| compound | space group | system | method | remark | formation energy [eV] |
|---|---|---|---|---|---|
| InPd4La2Ge3 | P-4m2 | neutral oxygen interstitial defect (O_i), supercell size: 30 atoms, reference: pure elements | DFT-HSE06 | doubtful: it includes the strain energy of another functional's geometry | -2.34 |
| YNaP2S6 | P-1 | neutral missing sulfur atom (V_S) (site 2 of 6), supercell size: 40 atoms, reference: pure elements | MACE-MPA-0 (machine-learned potential) | - | 1.00 |
| CdMgSSe | Pm | neutral missing cadmium atom (V_Cd) (next to 1 S and 3 Se), supercell size: 32 atoms, reference: pure elements | DFT (LDA) | doubtful: it includes the strain energy of another functional's geometry | 3.72 |
| SnRh3 | P63/mmc | neutral tin on the rhodium site (Sn_Rh), supercell size: 24 atoms, chemical potential limit: Sn-rich | DFT-HSE06 | doubtful: it includes the strain energy of another functional's geometry | -0.68 |
| CdBeSSe | P3m1 | neutral beryllium on the cadmium site (Be_Cd), supercell size: 36 atoms, reference: pure elements | DFT-HSE06 | doubtful: it includes the strain energy of another functional's geometry | -0.87 |
| AuCo4Nb | F-43m | neutral hydrogen interstitial defect (H_i), supercell size: 24 atoms, reference: pure elements | r2SCAN+rVV10 | doubtful: it includes the strain energy of another functional's geometry | 0.46 |
| Co4Ni3Ag | P2/m | neutral Ag-on-Co antisite (next to 4 Ag, 6 Co and 2 Ni), 32-atom cell, from the pure elements | DFT-PBEsol | - | 0.83 |
| SnY5Te4 | I4/m | neutral missing tellurium atom (V_Te), supercell size: 30 atoms, reference: pure elements | DFT-r2SCAN | - | 4.01 |
| Mg3Y3Rh2Zn | P31m | neutral O interstitial, 27-atom cell, from the pure elements | DFT-r2SCAN | - | -4.51 |
| Al5GaAs3Sb3 | Pm | neutral aluminum on the antimony site (Al_Sb) (site 2 of 3), supercell size: 48 atoms, reference: pure elements | DFT-HSE06 | - | 2.83 |
| NaRb5O2Te | P4/mmm | neutral tellurium on the sodium site (Te_Na), supercell size: 36 atoms, reference: pure elements | r2SCAN+D3(BJ)-ATM | - | -0.49 |
| Al8V4Sc | I4/mmm | neutral scandium on the vanadium site (Sc_V), supercell size: 26 atoms, reference: pure elements | DFT-PBEsol | - | 0.87 |
| NaIn2GaF6 | Fm-3m | neutral In-on-Ga antisite, 40-atom cell, from the pure elements | PET-OMat-S (machine-learned potential) | - | 0.73 |
| Mo10Si5P | C2 | neutral Si vacancy (next to 8 Mo and 2 P), 32-atom cell, from the pure elements | DFT-HSE06 | doubtful: it includes the strain energy of another functional's geometry | 1.56 |
| GeSi5 | P63mc | neutral missing silicon atom (V_Si) (site 4 of 5), supercell size: 48 atoms, chemical potential limit: Ge-rich | DFT-r2SCAN | doubtful: the cell, or its vacuum, may be too small for this result | 2.95 |
| TaNbC2 | P31m | neutral Nb interstitial, 36-atom cell, from the pure elements | DFT-r2SCAN | - | 0.91 |
| Co4IrNb | F-43m | neutral nitrogen interstitial defect (N_i), supercell size: 24 atoms, reference: pure elements | DFT-r2SCAN | - | 1.40 |
| PtCa2Si | R3m | neutral missing calcium atom (V_Ca) (site 1 of 2), supercell size: 28 atoms, reference: pure elements | DFT-HSE06 | doubtful: it includes the strain energy of another functional's geometry | 2.46 |
| Al12Mo2NbTi | I4/mmm | neutral missing molybdenum atom (V_Mo), supercell size: 32 atoms, reference: pure elements | OFR2 | doubtful: it includes the strain energy of another functional's geometry | 1.53 |
| NbWS3Se | - | neutral Se-on-S antisite (site 2 of 3) in a sheet, 36-atom cell, from the pure elements | rMS-RPBEl | doubtful: it includes the strain energy of another functional's geometry | 0.31 |
| GaAuSe2 | P42/m | neutral missing selenium atom (V_Se), supercell size: 32 atoms, reference: pure elements | r2SCAN+D3(BJ) | - | 1.75 |
| CsKS | P4/nmm | neutral O interstitial, 24-atom cell, from the pure elements | DFT-HSE06 | doubtful: it includes the strain energy of another functional's geometry | -1.23 |
| Bi4ZnMgCa2 | I-4m2 | neutral zinc on the bismuth site (Zn_Bi) (4-fold site), supercell size: 32 atoms, reference: pure elements | DFT-PBEsol | - | 1.48 |
| ZnHgCd4S6 | P3m1 | neutral mercury on the sulfur site (Hg_S) (site 5 of 6), supercell size: 36 atoms, reference: pure elements | DFT-HSE06 | doubtful: it includes the strain energy of another functional's geometry | 4.23 |